{"compound": "diamond-cubic Ge", "space_group": "Fd-3m", "system": "N on Ge's site next to a vacancy of Ge, at the measured lattice, charge 0, spin 1/2, about Cs symmetry", "method": "r2SCAN on HSE06 geometries", "remark": "probably depends on the cell's size; sensitive to the k-mesh", "net spin magnetization summed over all Ge sites [electrons]": 1.00, "net spin magnetization summed over all N sites [electrons]": 0.00}
{"compound": "reaction Ir(EtCp)(chd)* → Ir(cyclo[C(CHCH3)CHCHCHCH])(chd)* + H* on Ir(211) precovered with 7.7 CO per nm²", "system": "1.82 nm² cell, chd: 1,3-cyclohexadiene", "method": "harmonic transition-state theory on rev-vdW-DF2", "remark": "this method missed its lab check on clean surfaces' barriers; the barrier may be far too high, as the path may not begin at the reactant's lowest pose; may be too fast, as any rise to the separated fragments isn't counted", "log10 of the reactive sticking coefficient at 300 °C, neglecting site blocking by the layer": -0.2}
{"compound": "the reaction Zr(CH3)2Cp2* → Zr(CH3)Cp2* + CH3* on Al-terminated D023-ZrAl3(110)", "method": "rev-vdW-DF2", "remark": "this method missed its lab check; the barrier may be too low, as DFT didn't follow the whole path; the barrier may be far too high, as the path may not begin at the reactant's lowest pose", "transition-state energy relative to the adsorbed reactant [eV]": 0.63, "transition-state energy relative to the gas-phase reactant [eV]": -0.12}
{"compound": "wurtzite GaN", "space_group": "P63mc", "system": "S on N's site next to a vacancy of Ga, net spin 1 μB at charge -1 and 0 μB at charge -2", "method": "DFT-r2SCAN", "remark": "such values missed their lab check", "reorganisation energy λ for q = -1, starting at the q = -2 equilibrium geometry [eV]": 0.34, "Huang–Rhys S of the final charge state -1 after a vertical transition at the geometry of charge state -2": 7.3, "effective vibrational energy ħΩ of the charge -1 state along the -1/-2 configuration coordinate [meV]": 34, "reorganisation energy λ for q = -2, starting at the q = -1 equilibrium geometry [eV]": 0.54, "Huang–Rhys S of the final charge state -2 after a vertical transition at the geometry of charge state -1": 12, "effective vibrational energy ħΩ of the charge -2 state along the -1/-2 configuration coordinate [meV]": 40}